DFT results

wurtzite AlN(0001) capacitor with short-circuited W(110) electrodes, 8 cation planes thick, bcc W strained to fit the film, abrupt single-domain model, polarized from bottom to top, with one N moved from the film's outermost layer into the electrode at the bottom interface, one per 42 Å², neutral cell, planes counted from the interface that the polarization points away from
functional: r2SCAN+rVV10
remark: not checked against measurements
plane-resolved DOS at E = E_F in cation plane no. 1: 0.019 per eV per cation
plane-resolved DOS at E = E_F in cation plane no. 2: 0.0012 per eV per cation
plane-resolved DOS at E = E_F in cation plane no. 3: 0.00012 per eV per cation
plane-resolved DOS at E = E_F in cation plane no. 4: 1.6e-05 per eV per cation
plane-resolved DOS at E = E_F in cation plane no. 5: 4.7e-05 per eV per cation
plane-resolved DOS at E = E_F in cation plane no. 6: 0.00060 per eV per cation

a shorted capacitor of polar (Pca21) Hf0.5Zr0.5O2 (001) between SrO-ended SrVO3(001) electrodes, 8 cation planes thick, ordered alloy, cubic perovskite SrVO3 strained to fit the film, abrupt single-domain model, polarization counted from cubic fluorite, planes counted from the interface that the polarization points away from
functional: r2SCAN+rVV10
remark: not checked against measurements; the electrode is strained by up to 6.8%
plane-resolved DOS at E = E_F in cation plane no. 1: 0.0019 per eV per cation
plane-resolved DOS at E = E_F in cation plane no. 2: 6.5e-05 per eV per cation
plane-resolved DOS at E = E_F in cation plane no. 3: 3.6e-06 per eV per cation
plane-resolved DOS at E = E_F in cation plane no. 4: 5.3e-07 per eV per cation
plane-resolved DOS at E = E_F in cation plane no. 5: 3.2e-06 per eV per cation
plane-resolved DOS at E = E_F in cation plane no. 6: 4.3e-05 per eV per cation

metal-ferroelectric-metal stack of (001)-oriented P4mm BaTiO3 and V(001) electrodes at zero bias, 17 cation planes thick, ending in TiO2, bcc V strained to fit the film, abrupt single-domain model, planes counted from the interface that the polarization points away from
functional: r2SCAN+rVV10
remark: not checked against measurements; the electrode is strained by up to 5.9%
plane-resolved DOS at E = E_F in cation plane no. 1: 1.1 per eV per cation
plane-resolved DOS at E = E_F in cation plane no. 2: 0.0089 per eV per cation
plane-resolved DOS at E = E_F in cation plane no. 3: 0.12 per eV per cation
plane-resolved DOS at E = E_F in cation plane no. 4: 0.0013 per eV per cation
plane-resolved DOS at E = E_F in cation plane no. 5: 0.031 per eV per cation
plane-resolved DOS at E = E_F in cation plane no. 6: 0.00042 per eV per cation

monoclinic P21/c Hf0.5Zr0.5O2 (001) film sandwiched between short-circuited Ru(0001) electrodes, 8 cation planes thick, ordered alloy, clamped to the polar phase's lattice, twofold axis a along the polar phase's long axis, hcp Ru strained to fit the film, abrupt single-domain model, planes counted from an interface, mean of both sides
functional: r2SCAN+rVV10
remark: not checked against measurements; the electrode is strained by up to 5.9%
plane-resolved DOS at E = E_F in cation plane no. 1: 0.115 per eV per cation
plane-resolved DOS at E = E_F in cation plane no. 2: 0.0038 per eV per cation
plane-resolved DOS at E = E_F in cation plane no. 3: 0.000275 per eV per cation
plane-resolved DOS at E = E_F in cation plane no. 4: 1.3e-05 per eV per cation

short-circuited TiB2(0001)/GaN(0001)/TiB2(0001) capacitor with a wurtzite film and B-terminated electrodes, film thickness 8 cation planes, AlB2-type TiB2 electrodes strained to the film, sharp interfaces, single domain, plane index increasing in the direction of P
functional: r2SCAN+rVV10
remark: not checked against measurements; the electrode is strained by up to 5.2%
plane-resolved DOS at E = E_F in cation plane no. 1: 0.0058 per eV per cation
plane-resolved DOS at E = E_F in cation plane no. 2: 0.00049 per eV per cation
plane-resolved DOS at E = E_F in cation plane no. 3: 9.2e-05 per eV per cation
plane-resolved DOS at E = E_F in cation plane no. 4: 5.8e-05 per eV per cation
plane-resolved DOS at E = E_F in cation plane no. 5: 0.00016 per eV per cation
plane-resolved DOS at E = E_F in cation plane no. 6: 0.00080 per eV per cation

(001)-oriented SrRuO3/P4mm-PbTiO3/SrRuO3 heterostructure with RuO2-terminated electrodes under short-circuit boundary conditions, 13 cation planes thick, ending in PbO, cubic perovskite SrRuO3 strained to fit the film, abrupt single-domain model, planes counted from the interface that the polarization points away from
functional: r2SCAN+rVV10
remark: not checked against measurements
plane-resolved DOS at E = E_F in cation plane no. 1: 0.036 per eV per cation
plane-resolved DOS at E = E_F in cation plane no. 2: 0.013 per eV per cation
plane-resolved DOS at E = E_F in cation plane no. 3: 0.0015 per eV per cation
plane-resolved DOS at E = E_F in cation plane no. 4: 0.00045 per eV per cation
plane-resolved DOS at E = E_F in cation plane no. 5: 3.4e-05 per eV per cation
plane-resolved DOS at E = E_F in cation plane no. 6: 1.6e-05 per eV per cation

a shorted capacitor of polar (Pca21) Hf0.5Zr0.5O2 (001) between Ir(110) electrodes, 8 cation planes thick, ordered alloy, fcc Ir strained to fit the film, abrupt single-domain model, polarization counted from cubic fluorite, polarized from bottom to top, with one O moved from the film's outermost layer into the electrode at the top interface, one per 79 Å², neutral cell, planes counted from the interface that the polarization points away from
functional: r2SCAN+rVV10
remark: not checked against measurements; an electrode reconstructed; the defect is spread over several sites
plane-resolved DOS at E = E_F in cation plane no. 1: 0.044 per eV per cation
plane-resolved DOS at E = E_F in cation plane no. 2: 0.0037 per eV per cation
plane-resolved DOS at E = E_F in cation plane no. 3: 0.00018 per eV per cation
plane-resolved DOS at E = E_F in cation plane no. 4: 1.3e-05 per eV per cation
plane-resolved DOS at E = E_F in cation plane no. 5: 2.7e-05 per eV per cation
plane-resolved DOS at E = E_F in cation plane no. 6: 0.00035 per eV per cation

a shorted capacitor of tetragonal (P4mm) KNbO3 (001) between TiC(001) electrodes, 16 cation planes thick, ending in NbO2 below and KO above, rock-salt TiC strained to fit the film, abrupt single-domain model, polarized away from the top interface, planes counted from the interface that the polarization points away from
functional: r2SCAN+rVV10
remark: not checked against measurements; the electrode is strained by up to 8.1%
plane-resolved DOS at E = E_F in cation plane no. 1: 0.00040 per eV per cation
plane-resolved DOS at E = E_F in cation plane no. 2: 0.0014 per eV per cation
plane-resolved DOS at E = E_F in cation plane no. 3: 4.6e-05 per eV per cation
plane-resolved DOS at E = E_F in cation plane no. 4: 0.0041 per eV per cation
plane-resolved DOS at E = E_F in cation plane no. 5: 0.00013 per eV per cation
plane-resolved DOS at E = E_F in cation plane no. 6: 0.015 per eV per cation

ferroelectric Pca2_1 Hf0.5Zr0.5O2(001) film sandwiched between W(110) electrodes under short-circuit conditions, 8 cation planes thick, ordered alloy, bcc W strained to fit the film, abrupt single-domain model, polarization counted from cubic fluorite, with 1/2 H added for each outermost cation at its top interface, polarized away from the top interface, planes counted from the interface that the polarization points away from
functional: r2SCAN+rVV10
remark: not checked against measurements
plane-resolved DOS at E = E_F in cation plane no. 1: 0.083 per eV per cation
plane-resolved DOS at E = E_F in cation plane no. 2: 0.0044 per eV per cation
plane-resolved DOS at E = E_F in cation plane no. 3: 0.00017 per eV per cation
plane-resolved DOS at E = E_F in cation plane no. 4: 1.7e-05 per eV per cation
plane-resolved DOS at E = E_F in cation plane no. 5: 4.5e-05 per eV per cation
plane-resolved DOS at E = E_F in cation plane no. 6: 0.00058 per eV per cation

wurtzite Al0.67Sc0.33N(0001) capacitor with short-circuited Pt(111) electrodes, 8 cation planes thick, ordered alloy with zigzag chains of the rarer cation, fcc Pt strained to fit the film, single domain, with 1 N added for each outermost cation at its top interface, polarized away from the top interface, planes counted from the interface that the polarization points away from
functional: r2SCAN+rVV10
remark: not checked against measurements; an interface reacted
plane-resolved DOS at E = E_F in cation plane no. 1: 0.018 per eV per cation
plane-resolved DOS at E = E_F in cation plane no. 2: 0.0011 per eV per cation
plane-resolved DOS at E = E_F in cation plane no. 3: 0.00019 per eV per cation
plane-resolved DOS at E = E_F in cation plane no. 4: 5.6e-05 per eV per cation
plane-resolved DOS at E = E_F in cation plane no. 5: 0.00041 per eV per cation
plane-resolved DOS at E = E_F in cation plane no. 6: 0.00090 per eV per cation

short-circuited Rh/o-Hf0.5Zr0.5O2/Rh heterostructure (polar Pca2_1 phase, all layers (111)-oriented), cation-ordered monodomain film of 6 cation layers, fcc Rh electrodes strained to the film lattice, sharp interfaces, P relative to cubic fluorite, layer index increasing along P
functional: r2SCAN+rVV10
remark: not checked against measurements
plane-resolved DOS at E = E_F in cation plane no. 1: 0.050 per eV per cation
plane-resolved DOS at E = E_F in cation plane no. 2: 0.0029 per eV per cation
plane-resolved DOS at E = E_F in cation plane no. 3: 0.00014 per eV per cation
plane-resolved DOS at E = E_F in cation plane no. 4: 0.00021 per eV per cation
plane-resolved DOS at E = E_F in cation plane no. 5: 0.0043 per eV per cation
plane-resolved DOS at E = E_F in cation plane no. 6: 0.078 per eV per cation

wurtzite AlN(0001) capacitor with short-circuited Ni(111) electrodes, 8 cation layers thick, fcc Ni strained to match the film, abrupt interfaces, single domain, layers numbered along the polarization direction
functional: r2SCAN+rVV10
remark: not checked against measurements
plane-resolved DOS at E = E_F in cation plane no. 1: 0.0052 per eV per cation
plane-resolved DOS at E = E_F in cation plane no. 2: 0.00078 per eV per cation
plane-resolved DOS at E = E_F in cation plane no. 3: 7.6e-05 per eV per cation
plane-resolved DOS at E = E_F in cation plane no. 4: 1.2e-05 per eV per cation
plane-resolved DOS at E = E_F in cation plane no. 5: 5e-05 per eV per cation
plane-resolved DOS at E = E_F in cation plane no. 6: 0.00041 per eV per cation

short-circuited SrRuO3(001)/wurtzite AlN(0001)/SrRuO3(001) capacitor with SrO-terminated electrodes, 8 cation planes thick, cubic perovskite SrRuO3 strained to fit the film, abrupt single-domain model, planes counted from the interface that the polarization points away from
functional: r2SCAN+rVV10
remark: not checked against measurements; an electrode reconstructed
plane-resolved DOS at E = E_F in cation plane no. 1: 0.018 per eV per cation
plane-resolved DOS at E = E_F in cation plane no. 2: 0.0071 per eV per cation
plane-resolved DOS at E = E_F in cation plane no. 3: 0.0010 per eV per cation
plane-resolved DOS at E = E_F in cation plane no. 4: 0.00012 per eV per cation
plane-resolved DOS at E = E_F in cation plane no. 5: 2e-05 per eV per cation
plane-resolved DOS at E = E_F in cation plane no. 6: 1.6e-05 per eV per cation

metal-ferroelectric-metal stack of (001)-oriented P4mm KNbO3 and Pt(001) electrodes at zero bias, 17 cation planes thick, ending in NbO2, fcc Pt strained to fit the film, abrupt single-domain model, planes counted from the interface that the polarization points away from
functional: r2SCAN+rVV10
remark: not checked against measurements
plane-resolved DOS at E = E_F in cation plane no. 1: 0.20 per eV per cation
plane-resolved DOS at E = E_F in cation plane no. 2: 0.0068 per eV per cation
plane-resolved DOS at E = E_F in cation plane no. 3: 0.017 per eV per cation
plane-resolved DOS at E = E_F in cation plane no. 4: 0.00024 per eV per cation
plane-resolved DOS at E = E_F in cation plane no. 5: 0.0049 per eV per cation
plane-resolved DOS at E = E_F in cation plane no. 6: 0.00014 per eV per cation

a shorted capacitor of tetragonal (P4mm) BaTiO3 (001) between Ir-ended IrAl(001) electrodes, 17 cation planes thick, ending in BaO, CsCl-type IrAl strained to fit the film, abrupt single-domain model, planes counted from the interface that the polarization points away from
functional: r2SCAN+rVV10
remark: not checked against measurements; the electrode is strained by up to 6.2%
plane-resolved DOS at E = E_F in cation plane no. 1: 0.085 per eV per cation
plane-resolved DOS at E = E_F in cation plane no. 2: 0.20 per eV per cation
plane-resolved DOS at E = E_F in cation plane no. 3: 0.0024 per eV per cation
plane-resolved DOS at E = E_F in cation plane no. 4: 0.086 per eV per cation
plane-resolved DOS at E = E_F in cation plane no. 5: 0.00062 per eV per cation
plane-resolved DOS at E = E_F in cation plane no. 6: 0.011 per eV per cation

a shorted capacitor of wurtzite AlN (0001) between O-ended IrO2(101) electrodes, 8 cation planes thick, rutile IrO2 strained to fit the film, single domain, polarized from bottom to top, with one N moved from the film's outermost layer into the electrode at the top interface, one per 50 Å², neutral cell, planes counted from the interface that the polarization points away from
functional: r2SCAN+rVV10
remark: not checked against measurements; an electrode reconstructed; the vacancy moved or changed its form; the defect is spread over several sites
plane-resolved DOS at E = E_F in cation plane no. 1: 0.0078 per eV per cation
plane-resolved DOS at E = E_F in cation plane no. 2: 0.00048 per eV per cation
plane-resolved DOS at E = E_F in cation plane no. 3: 5.7e-05 per eV per cation
plane-resolved DOS at E = E_F in cation plane no. 4: 1e-05 per eV per cation
plane-resolved DOS at E = E_F in cation plane no. 5: 2.7e-05 per eV per cation
plane-resolved DOS at E = E_F in cation plane no. 6: 0.00024 per eV per cation